ordered CdCl₁.₅Br₀.₅ in No. 25 was studied in HSE06+D3(BJ), where its electron effective mass equals 0.34 m_e.

Within mBEEF, ordered ZnGe₀.₅Si₀.₅SbAs in No. 5 is found to have an electron effective mass of 0.15 m_e.